Calculated properties

## Al2Se3 (space group P3m1)
r2SCAN+rVV10 results
Al phonon band center: 285 cm⁻¹
Se phonon band center: 151 cm⁻¹